DFT results

Within DFT (PBEsol), RhB2 (Pmmn) is found to have an electronic density of states near the Fermi level (within about 0.2 eV) of 0.471 states/eV per atom, a G$_{VRH}$ of 77.50 GPa, a VRH Young's modulus of 212.4 GPa, a ν (Hill average) of 0.370, a polycrystalline longitudinal elastic wave velocity v$_{l}$ of 7.040 km s⁻¹ and a polycrystalline transverse sound velocity of 3.193 km s⁻¹. GaBAs2 (P-4m2) was studied in DFT (PBEsol) (remark: doubtful: two programs disagree under PBEsol), where its lattice contribution to the c-axis thermal conductivity at room temperature equals 44.57 W/mK.